Calculated properties

Crystal; Case; Method; Remark; d(N–O) of the reacting pair at the TS [Å]; d(N–Ti) of the reacting pair at the TS [Å]; d(O–Ti) of the reacting pair at the TS [Å]
clean TiN(100); "reaction Co(CO)3(NO) → O* + C3CoNO3* at a full inhibitor layer of butanethiol (bound by BuSH → C4H9S* + ½ H2; 5.6 per nm²), 1.78 nm² cell"; r2SCAN+rVV10; "an unconfirmed saddle; the inhibitors move aside, over an unknown barrier; the reference layer relaxed to a lower form"; 1.81; 1.96; 1.99